Relaxed structures from a DFT study of Sc on Si's site at the C core of the basal 30° Shockley partial in SiC (P63mc)

They can include metastable forms and reference structures, such as a clean host or a free molecule. Learned potentials proposed many of the starting structures, and made any amorphous part.

The defect in the dipole's cell (C448ScSi447, net moment 1 μB), relaxed in r2SCAN:
896
Lattice="19.1785 -20.1684 -0.681 18.2296 20.1684 0.7312 0 0 12.3107" pbc="T T T"
C 20.713 -0.313 0.022
Si 17.154 0.311 0.042
Si 20.818 -2.201 0.141
C 15.406 -0.331 0.097
Si 11.932 0.257 0.064
C 17.263 -17.957 0.182
Si 20.83 -17.333 0.186
C 20.881 -15.442 0.243
C 20.898 -5.354 0.246
Si 19.105 -4.729 0.233
C 19.055 -2.834 0.165
C 24.433 -2.8 0.193
Si 15.493 -2.218 0.198
Si 26.207 -2.143 0.207
C 15.548 -15.434 0.28
Si 19.112 -14.809 0.255
C 19.137 -12.913 0.288
C 24.496 -12.925 0.313
Si 15.585 -12.286 0.323
Si 20.925 -12.291 0.289
C 15.592 -10.403 0.324
C 20.931 -10.398 0.302
Si 17.369 -9.771 0.302
Si 22.714 -9.765 0.324
C 17.362 -7.879 0.286
C 22.706 -7.861 0.319
Si 15.583 -7.26 0.3
Si 20.918 -7.246 0.286
C 15.564 -5.377 0.274
Si 13.783 -4.755 0.312
Si 24.472 -4.7 0.283
C 13.747 -2.867 0.276
Si 10.252 -2.294 0.334
C 13.804 -12.903 0.363
C 10.257 -10.391 0.427
C 26.285 -10.396 0.387
Si 12.037 -9.771 0.375
C 12.033 -7.892 0.356
Si 10.253 -7.282 0.416
Si 26.284 -7.216 0.394
C 10.25 -5.413 0.419
C 26.28 -5.299 0.361
Si 28.071 -9.77 0.451
C 28.066 -7.852 0.477
Si 8.481 -4.779 0.491
Si 29.895 -4.701 0.539
C 8.49 -2.903 0.528
C 31.672 -5.348 0.593
C 29.937 -2.799 0.595
Si 4.996 -2.221 0.642
Si 8.651 0.264 0.588
C 3.215 -2.846 0.658
Si 31.753 -2.193 0.681
C 5.065 -0.33 0.737
C 31.875 -0.296 0.825
Si 3.321 0.313 0.766
Si 35.417 0.322 0.826
Si 30.144 0.348 0.898
C 3.413 2.202 0.863
Si 7.06 2.784 0.93
C 30.2 2.244 1.019
Si 33.739 2.848 0.953
C 7.084 4.691 0.993
Si 5.305 5.335 0.96
Si 7.108 7.865 1.038
C 8.788 2.085 1.064
Si 28.483 2.976 1.142
Si 10.698 5.316 1.124
Si 32.018 5.378 1.066
C 10.703 7.239 1.143
C 28.49 4.828 1.164
Si 26.71 5.425 1.245
C 26.709 7.298 1.235
Si 12.476 7.86 1.217
Si 28.487 7.908 1.173
C 12.47 9.763 1.22
Si 24.926 10.402 1.228
C 24.928 12.28 1.221
Si 12.473 12.922 1.247
C 25.003 2.253 1.326
C 12.511 4.689 1.28
C 23.186 4.753 1.33
Si 16.081 5.349 1.342
C 16.056 7.247 1.292
C 21.386 7.265 1.316
Si 17.828 7.876 1.311
Si 23.153 7.899 1.289
C 17.82 9.766 1.296
C 23.15 9.776 1.268
Si 14.25 10.392 1.265
Si 19.596 10.399 1.295
C 14.255 12.295 1.282
C 19.603 12.292 1.299
Si 17.827 12.915 1.307
Si 23.158 12.909 1.268
C 17.85 14.805 1.335
C 23.171 14.789 1.296
Si 16.08 15.438 1.334
Si 21.409 15.431 1.332
C 19.72 2.215 1.441
Si 12.598 2.777 1.396
Si 17.93 2.836 1.443
Si 23.225 2.868 1.382
C 17.874 4.726 1.371
Si 21.405 5.374 1.351
C 16.127 17.334 1.391
Si 17.92 17.963 1.409
C 23.35 -0.298 1.542
Si 19.814 0.321 1.548
Si 25.074 0.356 1.454
C 14.414 2.194 1.476
C 17.994 19.859 1.484
C 18.07 -0.322 1.588
Si 14.473 0.303 1.62
C 19.921 -17.96 1.71
Si 18.163 -17.328 1.73
C 16.399 -2.847 1.737
C 21.733 -2.823 1.702
Si 18.153 -2.21 1.693
Si 23.501 -2.185 1.697
C 12.69 -0.369 1.712
C 18.21 -15.439 1.788
Si 16.446 -14.803 1.819
Si 21.791 -14.816 1.792
C 21.815 -12.915 1.826
Si 18.251 -12.289 1.832
Si 23.605 -12.296 1.848
C 18.259 -10.401 1.839
Si 20.039 -9.768 1.838
C 14.695 -7.881 1.848
C 20.031 -7.872 1.826
Si 18.248 -7.253 1.818
C 18.227 -5.365 1.784
C 23.582 -5.334 1.823
Si 16.442 -4.739 1.795
Si 21.782 -4.72 1.78
C 27.207 -2.72 1.821
Si 12.838 -2.238 1.814
C 16.468 -12.912 1.852
Si 12.924 -12.272 1.913
C 12.927 -10.397 1.906
C 23.608 -10.395 1.869
Si 14.703 -9.769 1.866
Si 25.393 -9.761 1.915
C 25.387 -7.846 1.923
Si 12.913 -7.263 1.883
Si 23.597 -7.233 1.863
C 12.895 -5.379 1.868
Si 11.114 -4.752 1.94
Si 27.191 -4.659 1.905
C 11.071 -2.828 1.947
Si 9.364 -9.772 1.975
C 9.362 -7.899 1.961
Si 7.589 -7.274 2.019
Si 28.966 -7.227 2.033
C 7.597 -5.401 2.04
C 28.975 -5.316 2.048
Si 5.836 -4.751 2.1
Si 7.661 -2.262 2.111
Si 29.051 -2.164 2.135
Si 32.582 -4.725 2.155
C 5.87 -2.862 2.155
C 32.629 -2.825 2.219
Si 2.345 -2.209 2.207
C 7.813 -0.384 2.189
Si 34.431 -2.202 2.258
C 2.41 -0.315 2.282
Si 0.662 0.319 2.306
Si 6.02 0.29 2.266
C 29.274 -0.293 2.441
C 34.517 -0.306 2.355
Si 32.765 0.33 2.389
Si 27.639 0.552 2.356
C 6.102 2.177 2.433
Si 4.335 2.818 2.421
C 32.843 2.22 2.487
C 4.387 4.713 2.482
Si 9.774 2.721 2.589
Si 31.098 2.867 2.557
C 9.795 4.65 2.627
C 31.124 4.752 2.611
Si 8.004 5.307 2.552
C 8.009 7.226 2.582
C 27.623 2.369 2.708
Si 29.372 5.423 2.693
C 29.376 7.296 2.704
Si 9.797 7.855 2.657
C 9.786 9.764 2.684
Si 11.57 10.393 2.748
Si 25.855 2.924 2.83
C 25.83 4.792 2.803
Si 13.4 5.331 2.812
C 13.383 7.236 2.772
C 24.045 7.282 2.825
Si 15.157 7.866 2.82
Si 25.817 7.907 2.78
C 15.147 9.762 2.811
C 20.487 9.77 2.832
C 25.816 9.777 2.759
Si 16.926 10.394 2.832
Si 22.262 10.403 2.811
C 11.57 12.304 2.772
C 16.932 12.292 2.842
C 22.267 12.289 2.81
Si 15.153 12.915 2.83
Si 20.495 12.915 2.838
C 11.626 2.134 2.914
C 22.367 2.23 2.943
C 15.204 4.719 2.888
C 20.534 4.736 2.904
Si 18.748 5.362 2.902
Si 24.055 5.401 2.851
C 18.724 7.256 2.858
Si 20.494 7.886 2.852
C 15.177 14.809 2.858
C 20.514 14.8 2.866
Si 18.748 15.435 2.883
C 18.789 17.329 2.938
C 26.066 -0.246 3.013
C 17.07 2.206 3.001
Si 15.276 2.828 2.984
Si 20.583 2.849 2.966
C 15.42 -0.337 3.149
C 20.713 -0.312 3.109
Si 17.162 0.311 3.105
Si 22.456 0.337 3.061
C 19.056 -2.834 3.246
Si 20.818 -2.201 3.222
C 17.262 -17.957 3.259
Si 20.828 -17.334 3.262
C 20.881 -15.442 3.32
Si 19.111 -14.809 3.332
C 15.566 -5.378 3.349
C 20.898 -5.353 3.326
Si 19.105 -4.729 3.312
C 13.75 -2.872 3.339
C 24.452 -2.787 3.268
Si 15.497 -2.223 3.266
Si 26.237 -2.125 3.287
Si 11.802 0.258 3.298
C 15.549 -15.434 3.358
C 13.804 -12.903 3.44
C 19.137 -12.913 3.366
C 24.498 -12.924 3.389
Si 15.585 -12.286 3.399
Si 20.925 -12.291 3.366
C 15.592 -10.403 3.399
C 20.93 -10.398 3.38
Si 17.369 -9.771 3.379
Si 22.713 -9.766 3.402
C 12.034 -7.893 3.433
C 17.363 -7.88 3.362
C 22.705 -7.862 3.397
Si 15.583 -7.26 3.377
Si 20.918 -7.246 3.364
C 26.283 -5.298 3.437
Si 13.785 -4.758 3.386
Si 24.479 -4.693 3.359
C 10.257 -10.39 3.505
C 26.287 -10.402 3.463
Si 12.037 -9.772 3.451
Si 28.07 -9.769 3.53
Si 10.253 -7.284 3.484
Si 26.285 -7.215 3.47
C 10.249 -5.417 3.489
C 28.066 -7.852 3.555
Si 8.476 -4.791 3.58
Si 29.895 -4.706 3.62
C 8.475 -2.922 3.638
Si 10.23 -2.314 3.593
C 31.672 -5.35 3.671
C 3.215 -2.846 3.729
C 29.936 -2.804 3.683
Si 4.996 -2.222 3.709
Si 31.751 -2.191 3.765
C 5.071 -0.33 3.779
Si 3.321 0.311 3.823
Si 8.592 0.267 3.823
C 31.864 -0.294 3.92
Si 35.42 0.321 3.906
C 3.412 2.2 3.937
Si 30.122 0.357 3.978
Si 7.034 2.799 4.004
Si 33.74 2.848 4.03
Si 5.299 5.339 4.036
C 8.817 2.141 4.075
C 30.21 2.241 4.103
C 7.08 4.695 4.069
Si 32.02 5.379 4.143
Si 7.113 7.856 4.115
C 10.219 -0.507 4.152
Si 28.489 2.937 4.22
C 28.486 4.802 4.248
Si 10.698 5.294 4.196
C 10.693 7.214 4.205
C 12.508 4.69 4.343
Si 26.712 5.419 4.322
C 26.71 7.294 4.313
Si 12.474 7.85 4.29
Si 28.487 7.91 4.252
C 12.466 9.755 4.298
C 23.151 9.776 4.345
Si 14.249 10.388 4.342
Si 24.926 10.402 4.305
C 24.929 12.28 4.297
Si 12.472 12.92 4.325
Si 23.158 12.909 4.343
C 25.008 2.265 4.401
Si 12.541 2.795 4.442
C 23.187 4.755 4.407
Si 16.08 5.352 4.421
Si 21.406 5.376 4.428
C 16.057 7.249 4.372
C 21.387 7.266 4.393
Si 17.829 7.877 4.39
Si 23.154 7.899 4.366
C 17.82 9.766 4.374
Si 19.597 10.4 4.372
C 14.253 12.292 4.359
C 19.603 12.292 4.377
Si 17.827 12.914 4.385
C 17.85 14.804 4.413
C 23.172 14.789 4.369
Si 16.08 15.437 4.412
Si 21.408 15.431 4.407
Si 25.122 0.382 4.512
C 14.371 2.192 4.514
C 19.72 2.215 4.523
Si 17.93 2.837 4.525
Si 23.227 2.871 4.458
C 17.873 4.727 4.451
C 16.128 17.333 4.47
Si 17.92 17.963 4.487
C 23.385 -0.29 4.611
Si 19.805 0.32 4.629
C 17.994 19.858 4.564
C 18.054 -0.321 4.67
Si 14.542 0.299 4.674
C 19.918 -17.961 4.785
Si 18.161 -17.329 4.807
C 16.39 -2.844 4.818
C 21.742 -2.819 4.778
Si 18.148 -2.21 4.772
Si 23.511 -2.179 4.771
C 12.852 -0.367 4.759
C 18.21 -15.439 4.865
Si 16.445 -14.803 4.897
Si 21.787 -14.813 4.87
C 16.467 -12.911 4.93
C 21.814 -12.914 4.904
Si 18.251 -12.289 4.91
Si 23.606 -12.297 4.927
C 18.258 -10.401 4.917
C 23.608 -10.396 4.947
Si 14.707 -9.776 4.944
Si 20.038 -9.768 4.916
C 14.706 -7.894 4.925
C 20.029 -7.871 4.904
Si 18.246 -7.253 4.896
Si 23.598 -7.233 4.939
C 12.929 -5.42 4.945
C 18.224 -5.364 4.862
C 23.585 -5.334 4.898
Si 16.438 -4.738 4.874
Si 21.785 -4.718 4.856
C 27.198 -2.731 4.904
Si 12.876 -2.259 4.883
Si 12.924 -12.272 4.99
C 12.928 -10.397 4.983
Si 25.393 -9.764 4.992
C 9.365 -7.892 5.039
C 25.388 -7.847 4.998
Si 12.93 -7.285 4.961
Si 11.154 -4.836 5.015
Si 27.189 -4.666 4.983
C 11.17 -3.009 5.016
Si 9.366 -9.768 5.053
Si 7.587 -7.278 5.098
Si 28.965 -7.229 5.111
C 7.588 -5.41 5.12
C 28.973 -5.32 5.126
Si 5.827 -4.757 5.178
Si 32.583 -4.726 5.232
C 5.839 -2.874 5.233
Si 7.6 -2.253 5.187
Si 29.024 -2.166 5.209
C 32.633 -2.828 5.296
Si 2.35 -2.21 5.284
Si 34.433 -2.203 5.336
C 7.608 -0.362 5.274
C 2.425 -0.316 5.357
C 34.521 -0.307 5.432
Si 0.667 0.317 5.383
Si 5.922 0.301 5.351
C 29.169 -0.267 5.486
Si 32.775 0.332 5.46
C 6.088 2.185 5.503
Si 4.323 2.829 5.495
C 32.847 2.221 5.566
Si 31.105 2.87 5.632
C 4.382 4.719 5.559
Si 8.001 5.304 5.633
Si 9.793 2.736 5.663
C 9.797 4.652 5.703
C 31.126 4.753 5.689
C 8.007 7.221 5.662
Si 9.794 7.844 5.732
C 27.598 2.361 5.785
Si 29.374 5.423 5.764
C 13.377 7.229 5.848
C 29.376 7.295 5.78
C 9.786 9.756 5.759
C 25.817 9.779 5.837
Si 11.569 10.389 5.826
C 11.569 12.301 5.85
C 10.241 -0.517 5.893
Si 25.833 2.934 5.913
C 25.827 4.796 5.884
Si 13.392 5.323 5.894
Si 24.051 5.403 5.93
C 18.726 7.257 5.935
C 24.045 7.284 5.903
Si 15.154 7.865 5.897
Si 20.495 7.887 5.929
Si 25.818 7.908 5.857
C 15.144 9.76 5.889
C 20.488 9.771 5.91
Si 16.925 10.393 5.91
Si 22.262 10.404 5.888
C 16.931 12.291 5.92
C 22.268 12.29 5.887
Si 15.153 12.913 5.908
Si 20.495 12.915 5.915
C 15.177 14.807 5.936
C 20.515 14.801 5.943
Si 27.617 0.552 6.003
C 11.639 2.155 5.976
C 22.371 2.23 6.018
Si 15.237 2.823 6.049
Si 20.587 2.849 6.041
C 15.194 4.714 5.963
C 20.536 4.737 5.98
Si 18.75 5.363 5.978
Si 18.749 15.436 5.961
C 18.792 17.33 6.015
C 25.994 -0.277 6.103
Si 22.464 0.338 6.13
C 17.044 2.206 6.072
C 20.721 -0.312 6.179
Si 11.865 0.266 6.206
Si 17.15 0.312 6.198
C 17.263 -17.957 6.339
Si 20.821 -17.332 6.336
C 19.059 -2.835 6.32
C 24.441 -2.796 6.349
Si 20.822 -2.201 6.296
C 15.402 -0.331 6.253
C 15.549 -15.434 6.436
C 20.879 -15.441 6.397
Si 19.11 -14.808 6.41
C 19.137 -12.912 6.443
Si 20.924 -12.29 6.444
C 17.362 -7.879 6.441
Si 20.919 -7.246 6.441
C 15.563 -5.377 6.429
C 20.899 -5.353 6.401
Si 19.107 -4.73 6.388
Si 24.475 -4.7 6.437
C 13.745 -2.863 6.433
Si 15.493 -2.218 6.354
Si 26.22 -2.156 6.372
C 13.804 -12.903 6.518
C 24.499 -12.927 6.467
Si 15.585 -12.286 6.478
C 15.591 -10.403 6.48
C 20.93 -10.397 6.457
C 26.286 -10.403 6.539
Si 12.037 -9.773 6.531
Si 17.369 -9.771 6.457
Si 22.714 -9.765 6.479
C 12.033 -7.894 6.511
C 22.706 -7.861 6.474
Si 15.582 -7.26 6.455
Si 26.284 -7.217 6.548
C 26.281 -5.3 6.515
Si 13.782 -4.754 6.468
Si 10.247 -2.318 6.487
C 10.257 -10.391 6.583
Si 28.069 -9.77 6.607
C 28.066 -7.853 6.631
Si 10.253 -7.284 6.572
C 10.25 -5.416 6.574
Si 8.478 -4.788 6.644
C 31.671 -5.349 6.748
Si 29.894 -4.705 6.694
C 8.485 -2.916 6.677
C 29.934 -2.8 6.75
Si 8.653 0.241 6.726
C 3.212 -2.848 6.812
Si 4.992 -2.224 6.794
Si 31.752 -2.196 6.837
C 5.057 -0.333 6.883
Si 3.313 0.312 6.917
C 31.868 -0.297 6.98
Si 35.418 0.321 6.984
Si 30.147 0.359 7.046
C 3.398 2.201 7.006
C 8.831 2.107 7.093
Si 7.03 2.781 7.073
Si 33.74 2.848 7.11
C 7.084 4.682 7.146
Si 5.3 5.334 7.115
C 30.206 2.245 7.175
Si 32.019 5.379 7.222
Si 7.112 7.856 7.196
Si 28.494 2.971 7.301
C 28.487 4.819 7.321
Si 10.692 5.29 7.286
C 10.69 7.21 7.281
Si 28.487 7.908 7.329
C 12.497 4.684 7.43
Si 26.709 5.425 7.402
C 16.057 7.247 7.447
C 26.709 7.297 7.391
Si 12.472 7.848 7.369
Si 23.154 7.899 7.444
C 12.464 9.753 7.375
C 23.15 9.776 7.423
Si 14.248 10.387 7.421
Si 19.596 10.4 7.45
Si 24.926 10.401 7.384
C 14.252 12.292 7.437
C 24.928 12.279 7.377
Si 12.472 12.92 7.403
Si 23.157 12.908 7.423
C 23.171 14.788 7.45
C 24.999 2.258 7.483
Si 12.512 2.786 7.54
Si 23.22 2.871 7.538
C 17.873 4.727 7.524
C 23.186 4.755 7.486
Si 16.08 5.35 7.495
Si 21.405 5.376 7.507
C 21.387 7.266 7.471
Si 17.829 7.877 7.466
C 17.819 9.766 7.451
C 19.603 12.292 7.454
Si 17.827 12.914 7.463
C 17.85 14.804 7.491
Si 16.08 15.437 7.49
Si 21.408 15.43 7.487
C 16.128 17.334 7.548
Si 25.072 0.37 7.618
C 14.342 2.19 7.597
C 19.72 2.215 7.592
Si 17.929 2.838 7.591
Si 17.92 17.963 7.565
C 17.995 19.858 7.641
C 18.07 -0.324 7.738
C 23.357 -0.297 7.698
Si 19.812 0.321 7.7
Si 18.154 -2.211 7.847
Si 14.453 0.298 7.766
C 19.921 -17.959 7.865
Si 18.163 -17.328 7.887
C 18.21 -15.439 7.943
Si 21.788 -14.814 7.947
C 18.228 -5.366 7.939
Si 16.442 -4.74 7.95
Si 21.783 -4.72 7.935
C 16.4 -2.849 7.89
C 21.736 -2.822 7.857
Si 23.504 -2.186 7.854
C 12.663 -0.35 7.854
Si 16.446 -14.803 7.975
C 16.468 -12.912 8.008
C 21.813 -12.914 7.98
Si 18.251 -12.289 7.987
Si 23.605 -12.296 8.004
C 18.259 -10.401 7.994
C 23.608 -10.395 8.023
Si 14.702 -9.77 8.022
Si 20.039 -9.768 7.993
C 14.694 -7.881 8.003
C 20.031 -7.872 7.981
Si 12.913 -7.265 8.038
Si 18.248 -7.253 7.973
Si 23.597 -7.233 8.018
C 12.894 -5.382 8.021
C 23.583 -5.333 7.978
C 27.201 -2.73 7.981
Si 12.828 -2.232 7.964
Si 12.924 -12.272 8.068
C 12.927 -10.398 8.061
Si 9.364 -9.772 8.13
Si 25.393 -9.761 8.068
C 9.362 -7.899 8.116
C 25.387 -7.846 8.075
Si 11.112 -4.755 8.097
Si 27.189 -4.668 8.063
C 11.066 -2.831 8.103
Si 7.588 -7.275 8.175
Si 28.965 -7.229 8.189
C 7.596 -5.403 8.195
C 28.975 -5.317 8.203
Si 5.834 -4.754 8.255
Si 32.581 -4.724 8.31
C 5.865 -2.867 8.308
Si 7.654 -2.273 8.252
Si 29.037 -2.177 8.285
C 7.796 -0.403 8.31
C 32.627 -2.824 8.374
Si 2.345 -2.209 8.363
Si 34.43 -2.202 8.414
C 2.411 -0.315 8.437
Si 6.006 0.285 8.409
C 34.512 -0.306 8.511
Si 0.662 0.319 8.462
Si 32.761 0.332 8.545
C 29.228 -0.286 8.563
Si 27.61 0.55 8.646
C 6.061 2.173 8.553
C 32.842 2.22 8.644
Si 4.313 2.819 8.558
C 4.382 4.714 8.635
Si 9.722 2.704 8.732
Si 31.099 2.869 8.717
Si 7.995 5.303 8.718
C 8.007 7.224 8.741
C 9.783 4.638 8.787
C 31.124 4.752 8.767
Si 29.372 5.421 8.85
Si 9.794 7.854 8.807
C 9.785 9.762 8.834
C 27.609 2.36 8.858
C 13.381 7.23 8.923
C 29.375 7.294 8.859
Si 25.817 7.907 8.936
C 25.816 9.777 8.915
Si 11.569 10.391 8.904
C 11.569 12.303 8.927
Si 25.837 2.929 8.994
C 15.2 4.713 9.033
C 25.828 4.793 8.96
Si 13.396 5.324 8.973
Si 24.051 5.402 9.008
C 18.724 7.256 9.013
C 24.045 7.283 8.981
Si 15.156 7.864 8.973
Si 20.493 7.886 9.007
C 15.145 9.76 8.966
C 20.487 9.771 8.988
Si 16.925 10.394 8.987
Si 22.262 10.403 8.966
C 16.931 12.292 8.997
C 22.267 12.289 8.965
Si 15.152 12.914 8.985
Si 20.495 12.915 8.993
C 15.176 14.809 9.013
C 20.514 14.8 9.021
Si 18.748 15.435 9.039
C 11.589 2.133 9.102
C 17.061 2.204 9.135
C 22.363 2.23 9.096
Si 15.264 2.823 9.111
Si 20.58 2.849 9.118
C 20.532 4.737 9.058
Si 18.747 5.362 9.055
C 18.79 17.329 9.093
C 26.05 -0.254 9.179
Si 22.447 0.337 9.216
C 15.415 -0.34 9.291
C 20.707 -0.313 9.258
Si 17.157 0.309 9.251
C 17.264 -17.956 9.416
Si 20.83 -17.333 9.417
C 19.055 -2.835 9.4
C 24.448 -2.789 9.426
Si 15.494 -2.225 9.415
Si 20.816 -2.201 9.376
C 15.549 -15.433 9.513
C 20.881 -15.442 9.476
Si 19.112 -14.808 9.488
C 19.137 -12.913 9.521
C 24.493 -12.922 9.543
Si 20.924 -12.29 9.522
C 20.93 -10.398 9.535
Si 17.37 -9.772 9.534
C 17.363 -7.88 9.517
Si 15.583 -7.261 9.532
Si 20.918 -7.246 9.519
C 15.565 -5.379 9.503
C 20.898 -5.354 9.48
Si 13.784 -4.76 9.537
Si 19.105 -4.73 9.467
Si 24.477 -4.696 9.516
C 13.748 -2.876 9.484
Si 26.233 -2.14 9.453
Si 11.789 0.25 9.461
C 13.805 -12.903 9.596
Si 15.585 -12.286 9.554
C 15.592 -10.403 9.554
C 26.284 -10.396 9.614
Si 12.037 -9.772 9.607
Si 22.714 -9.766 9.557
C 12.033 -7.893 9.589
C 22.705 -7.862 9.552
Si 10.253 -7.283 9.64
Si 26.284 -7.217 9.626
C 10.247 -5.415 9.645
C 26.282 -5.301 9.593
C 10.256 -10.389 9.661
Si 28.07 -9.771 9.686
C 28.066 -7.853 9.71
Si 8.475 -4.787 9.735
C 31.67 -5.347 9.826
Si 29.892 -4.702 9.776
C 8.469 -2.918 9.79
C 29.928 -2.795 9.837
Si 10.224 -2.306 9.751
C 3.215 -2.846 9.885
Si 4.997 -2.223 9.866
Si 31.744 -2.19 9.919
C 5.073 -0.331 9.933
Si 8.549 0.24 9.942
Si 3.324 0.312 9.978
C 8.639 2.054 10.028
C 31.841 -0.292 10.068
Si 35.419 0.322 10.061
C 3.413 2.202 10.09
Si 6.983 2.785 10.125
Si 30.097 0.366 10.152
Si 33.74 2.849 10.187
C 7.072 4.692 10.227
Si 5.299 5.34 10.193
C 10.204 -0.493 10.309
C 30.199 2.246 10.256
Si 32.02 5.379 10.3
C 10.702 7.239 10.342
Si 7.107 7.864 10.273
Si 28.477 2.937 10.392
C 28.483 4.802 10.399
Si 10.696 5.321 10.369
Si 12.477 7.858 10.442
Si 28.486 7.91 10.406
C 12.511 4.684 10.505
Si 26.71 5.421 10.481
C 16.055 7.245 10.525
C 21.386 7.266 10.548
C 26.709 7.296 10.468
Si 17.828 7.875 10.545
Si 23.153 7.9 10.522
C 12.469 9.761 10.453
C 17.819 9.765 10.529
C 23.15 9.777 10.5
Si 14.25 10.391 10.498
Si 19.596 10.399 10.528
Si 24.926 10.402 10.461
C 14.254 12.295 10.515
C 19.603 12.292 10.532
C 24.929 12.281 10.454
Si 12.472 12.921 10.481
Si 17.827 12.915 10.54
Si 23.158 12.909 10.499
C 23.171 14.788 10.525
C 14.416 2.185 10.648
C 24.998 2.262 10.556
Si 12.604 2.781 10.624
Si 23.221 2.87 10.614
C 17.871 4.724 10.602
C 23.184 4.755 10.563
Si 16.078 5.346 10.574
Si 21.404 5.376 10.584
C 17.851 14.805 10.569
Si 16.081 15.437 10.567
Si 21.408 15.431 10.563
C 16.128 17.334 10.625
Si 17.921 17.963 10.642
Si 25.098 0.373 10.683
C 19.715 2.214 10.673
Si 17.924 2.834 10.671
C 17.995 19.858 10.72
C 18.05 -0.322 10.819
C 23.362 -0.291 10.757
Si 14.546 0.291 10.822
Si 19.801 0.32 10.78
C 19.925 -17.96 10.944
C 21.736 -2.821 10.932
Si 18.145 -2.21 10.925
Si 23.503 -2.179 10.928
C 12.861 -0.393 10.895
Si 18.165 -17.329 10.964
C 18.211 -15.439 11.021
Si 21.788 -14.813 11.026
C 18.224 -5.364 11.017
Si 16.437 -4.738 11.029
Si 21.783 -4.719 11.012
C 16.387 -2.844 10.97
Si 12.879 -2.268 11.031
Si 16.446 -14.803 11.053
C 16.468 -12.911 11.086
C 21.813 -12.913 11.059
Si 12.924 -12.271 11.145
Si 18.251 -12.289 11.065
Si 23.605 -12.296 11.083
C 12.928 -10.396 11.139
C 18.258 -10.401 11.072
C 23.608 -10.395 11.102
Si 14.707 -9.775 11.099
Si 20.038 -9.769 11.071
Si 25.394 -9.761 11.147
C 14.705 -7.893 11.08
C 20.03 -7.872 11.059
Si 12.929 -7.283 11.116
Si 18.246 -7.253 11.051
Si 23.597 -7.234 11.095
C 12.927 -5.417 11.099
C 23.583 -5.335 11.053
Si 27.188 -4.665 11.141
C 27.195 -2.733 11.059
Si 9.366 -9.768 11.208
C 9.365 -7.891 11.195
C 25.387 -7.846 11.155
Si 11.152 -4.83 11.172
C 11.165 -3.001 11.173
Si 7.588 -7.275 11.255
Si 28.965 -7.228 11.266
C 7.589 -5.405 11.277
C 28.973 -5.318 11.282
Si 5.827 -4.756 11.334
Si 7.598 -2.249 11.348
Si 32.582 -4.724 11.387
C 5.838 -2.874 11.39
C 32.631 -2.825 11.448
Si 2.352 -2.209 11.44
Si 29.019 -2.152 11.372
C 7.608 -0.369 11.439
Si 34.431 -2.202 11.489
C 2.43 -0.314 11.514
Si 0.671 0.318 11.539
Si 5.926 0.303 11.511
C 34.516 -0.306 11.583
Si 32.768 0.333 11.614
C 29.153 -0.259 11.653
C 6.084 2.185 11.663
C 32.843 2.221 11.719
Sc 9.901 2.666 11.691
Si 4.328 2.829 11.655
C 4.381 4.721 11.716
Si 31.098 2.869 11.792
C 31.124 4.753 11.843
Si 8.01 5.326 11.795
C 7.99 7.247 11.815
C 27.59 2.373 11.935
C 9.795 4.825 11.88
Si 29.372 5.424 11.919
C 29.376 7.297 11.933
Si 9.793 7.838 11.889
C 9.787 9.757 11.914
C 10.26 -0.479 12.047
C 25.822 4.799 12.039
C 13.377 7.234 12.003
Si 25.817 7.908 12.013
C 15.146 9.761 12.043
C 25.817 9.78 11.992
Si 11.569 10.391 11.982
Si 22.262 10.404 12.044
C 11.569 12.304 12.005
C 22.268 12.29 12.043
Si 25.836 2.934 12.065
C 15.199 4.711 12.118
C 20.533 4.736 12.135
Si 13.395 5.324 12.055
Si 18.748 5.361 12.133
Si 24.05 5.404 12.085
C 18.724 7.255 12.09
C 24.043 7.285 12.059
Si 15.153 7.864 12.052
Si 20.494 7.886 12.085
C 20.487 9.77 12.065
Si 16.926 10.394 12.065
C 16.932 12.292 12.075
Si 15.153 12.915 12.063
Si 20.495 12.915 12.071
C 15.177 14.809 12.091
C 20.516 14.801 12.099
Si 18.749 15.436 12.116
C 25.95 -0.285 12.22
C 11.921 2.083 12.189
C 17.058 2.205 12.226
C 22.367 2.23 12.174
Si 15.257 2.818 12.209
Si 20.582 2.848 12.196
C 18.793 17.331 12.171
Si 22.457 0.336 12.285
Si 27.588 0.556 12.295
